- amorphous SiO<sub>2</sub> with a surface OH density of 4.1 nm⁻², band of the symmetric Mo-Cl stretch of Cl bonded to Mo (one mode per cell) at the reacting site after the step O-H* + O-MoOCl3* → (O)2MoOCl2* + HCl (earlier: MoOCl4 binds at O-H and loses Cl as HCl), 1.5 nm² cell: rev-vdW-DF2 (remark: one small patch, and a learned potential made the glass; the product may have lower forms) average length of the bonds undergoing the stretching vibration 2.313 Å